Simulation summary

I-42d ZnSnP2(100) on F-43m GaP(100), fit 2 by r²SCAN+rVV10 with HSE06 band edges (remark: not checked against measurements) → VBO (ZnSnP₂ relative to GaP) 0.12 eV, CBO (ZnSnP₂ relative to GaP) -0.38 eV
Ag₂ZnSiO₄(010)/calcium metaantimonate (101̄1) junction by r²SCAN+rVV10 → work of separation 1.19 J/m², minimum atom–atom distance between film and substrate 1.99 angstrom, interface dipole potential -0.64 eV
F-43m InP(110) on C2/m MgV2O6(001) by r²SCAN+rVV10 with HSE06 band edges → VBO (InP relative to MgV₂O₆) 2.24 eV, CBO (InP relative to MgV₂O₆) -0.36 eV
yttrium monotelluride on top of N-terminated diamond(111) by DFT (r2SCAN) → energy per unit interface area 3.46 J/m²
ZnPS₃/In2Se3-oct heterobilayer by r²SCAN+rVV10 → binding energy between the layers 12.82 meV Å⁻², interlayer distance 3.504 angstrom, interface dipole energy -0.079 eV
Cu₂HgSiTe₄(001)/germanium(100) junction by r²SCAN+rVV10 → work of separation 0.85 J/m², minimum atom–atom distance between film and substrate 2.34 angstrom, interface dipole potential -0.28 eV
rhombohedral lanthanum aluminate (112̄0) (distorted by relaxation)/ruthenium aluminide (110) junction by r²SCAN+rVV10 (remark: this method missed its lab check) → out-of-plane high-frequency dielectric constant of the film 4.41
GaAs₁₋ₓPₓ (x = 0.1875)/GaAs₁₋ₓPₓ (x = 0.5625) heterojunction grown on GaAs₀.₈₁₂₅P₀.₁₈₇₅(001) by HSE06+SOC → CBO (GaAs₀.₄₃₇₅P₀.₅₆₂₅ relative to GaAs₀.₈₁₂₅P₀.₁₈₇₅) 0.144 eV, VBO (GaAs₀.₈₁₂₅P₀.₁₈₇₅ relative to GaAs₀.₄₃₇₅P₀.₅₆₂₅) 0.124 eV, calculated band gap Eg of GaAs₀.₈₁₂₅P₀.₁₈₇₅ 1.554 eV, calculated band gap Eg of GaAs₀.₄₃₇₅P₀.₅₆₂₅ 1.822 eV
MoSi₂N₄/hafnium triselenide heterobilayer by r²SCAN+rVV10 → binding energy between the layers 18.36 meV Å⁻², interlayer distance 3.417 angstrom, interface dipole energy -0.085 eV
ZnS₁₋ₓTeₓ (x = 0.5)/ZnₓMg₁₋ₓSe (x = 0.8125) heterojunction grown on ZnS₀.₅Te₀.₅(110) by HSE06+SOC → CBO (Zn₀.₈₁₂₅Mg₀.₁₈₇₅Se relative to ZnS₀.₅Te₀.₅) -0.307 eV, VBO (ZnS₀.₅Te₀.₅ relative to Zn₀.₈₁₂₅Mg₀.₁₈₇₅Se) 0.588 eV, calculated band gap Eg of ZnS₀.₅Te₀.₅ 2.160 eV, calculated band gap Eg of Zn₀.₈₁₂₅Mg₀.₁₈₇₅Se 2.441 eV
barium titanate/KₓAg₁₋ₓNbO₃ (x = 0.5) heterojunction grown on SrTiO₃(001) by a dielectric-dependent hybrid+SOC → VBO (BaTiO₃ relative to K₀.₅Ag₀.₅NbO₃) -0.112 eV, calculated band gap Eg of BaTiO₃ 3.203 eV, calculated band gap Eg of K₀.₅Ag₀.₅NbO₃ 2.588 eV
In₀.₂₅Al₀.₇₅As₀.₃₇₅P₀.₆₂₅/gallium arsenide heterojunction grown on GaAs(110) by HSE06+SOC → CBO (GaAs relative to In₀.₂₅Al₀.₇₅As₀.₃₇₅P₀.₆₂₅) -0.050 eV, VBO (In₀.₂₅Al₀.₇₅As₀.₃₇₅P₀.₆₂₅ relative to GaAs) -0.652 eV, calculated band gap Eg of In₀.₂₅Al₀.₇₅As₀.₃₇₅P₀.₆₂₅ 2.006 eV, calculated band gap Eg of GaAs 1.304 eV
trinickel phosphide (110)/aluminum(100) junction by r²SCAN+rVV10 → work of separation 2.88 J/m², minimum atom–atom distance between film and substrate 2.29 angstrom, contact potential Vc 0.52 eV
Sn(100) on NbC(001) (rock salt structure) by r²SCAN+rVV10 → work of separation 1.10 J/m², adhesion work (no more than twice the surface energy of the metal) 1.10 J/m², contact angle θ 31 deg, interfacial distance 2.66 angstrom
AlAs₁₋ₓSbₓ (x = 0.5625)/AlAs₁₋ₓSbₓ (x = 0.375) heterojunction grown on InAs₀.₂₅P₀.₇₅(001) by HSE06+SOC → CBO (AlAs₀.₆₂₅Sb₀.₃₇₅ relative to AlAs₀.₄₃₇₅Sb₀.₅₆₂₅) -0.124 eV, VBO (AlAs₀.₄₃₇₅Sb₀.₅₆₂₅ relative to AlAs₀.₆₂₅Sb₀.₃₇₅) 0.070 eV, calculated band gap Eg of AlAs₀.₄₃₇₅Sb₀.₅₆₂₅ 1.516 eV, calculated band gap Eg of AlAs₀.₆₂₅Sb₀.₃₇₅ 1.461 eV
Hf3Mn on amorphous HfO2 by DFT (r2SCAN) (remark: a learned potential made the glass) → metal work function after separation from the dielectric 3.497 eV, unrelaxed W_sep 3.878 J/m²
film of AlGa₃N₄(010) [wurtzite (11-20)] on aluminum nitride (112̄0) by r²SCAN+rVV10 with HSE06 band edges → VBO (AlGa₃N₄ relative to AlN) 0.60 eV, CBO (AlGa₃N₄ relative to AlN) -1.31 eV
LaMg₂(111)/titanium monosilicide (001) junction by r²SCAN+rVV10 → work of separation 2.36 J/m², minimum atom–atom distance between film and substrate 2.69 angstrom, contact potential Vc -0.83 eV
BePd on top of 3C-SiC(001) by DFT (r2SCAN) → energy per unit interface area 1.47 J/m²
4H-SiC channel with an a-Al₀.₆Dy₀.₄O₁.₅ dielectric by r²SCAN with hybrid band edges (remark: a learned potential made the glass; 4f levels left out) → hole barrier height 2.567 eV
Fm-3m Co2MnGa(100) on Fm-3m MgS(100) by r²SCAN+rVV10 with HSE06 band edges (remark: this method failed a lab check: a barrier's change between two metals on one substrate) → ΦBn 0.55 eV, ΦBp 3.28 eV
largely disordered Be₃Pb–a-Al₂O₃ interface, interfacial oxygen 7 nm⁻² by r²SCAN with HSE06 band edges (remark: a learned potential made the glass; doubtful) → ΦBp 4.708 eV
palladium(111) coating on lanthanum indate (001) by r²SCAN+rVV10 (remark: this method failed a lab check: a work of adhesion's change between two substrates) → work of separation 1.67 J/m², adhesion work (no more than twice the surface energy of the metal) 1.67 J/m², contact angle θ 97 deg
NbIr(110)/CdZnTe₂(001) [zincblende (100)] junction by r²SCAN+rVV10 (remark: this method failed a lab check: work of separation) → work of separation 2.14 J/m²
Sn3Ti on amorphous ZrO2 by DFT (r2SCAN) (remark: a learned potential made the glass; this method failed a lab check: effective work function on HfO₂) → metal gate effective work function 4.076 eV
P4/mmm TiAlN2(001) [rock salt (100)] on P4/nmm SrTiN2(001) by r²SCAN+rVV10 (remark: this method failed a lab check: work of separation) → work of separation 0.95 J/m²
Al in place of Ga at the interface of Pt(311) on GaN(10-10), 2.02×10¹⁴ per cm² by DFT (r2SCAN) (remark: an idealized interface; this method failed its lab check on Si and Ge) → ΦBn 1.47 eV, p-type Schottky barrier height 0.89 eV
film of KHgF₃(100) on sodium iodide (100) by r²SCAN+rVV10 with HSE06 band edges → VBO (KHgF₃ relative to NaI) -1.33 eV, CBO (KHgF₃ relative to NaI) -3.63 eV
Te-for-N substitution at the TiN(111)/GaN(101̄0) interface, 2D concentration of 0.76×10¹⁴ atoms per cm² by DFT (r2SCAN) (remark: includes band bending; an idealized interface; this method failed its lab check on Si and Ge) → ΔφBn, doped minus clean interface -0.30 eV
S in place of Ge or Si at the interface of Ge on Si(001), 1.69×10¹⁴ per cm² by DFT (r2SCAN) → E(impurity at interface) − E(impurity in bulk Si) 0.01 eV, E(impurity at interface) − E(impurity in bulk Ge) -0.09 eV, transfer energy from bulk Si to bulk Ge 0.11 eV
cobalt aluminide (110) coating on cobalt monosilicide (001) by r²SCAN+rVV10 → work of separation 3.49 J/m², adhesion work (no more than twice the surface energy of the metal) 3.49 J/m², contact angle θ 72 deg, interfacial distance 1.91 angstrom
P-3m1 La2O3(0001) on Pa-3 MgTe2(110) by r²SCAN+rVV10 with HSE06 band edges → VBO (La₂O₃ relative to MgTe₂) -2.08 eV, CBO (La₂O₃ relative to MgTe₂) 1.45 eV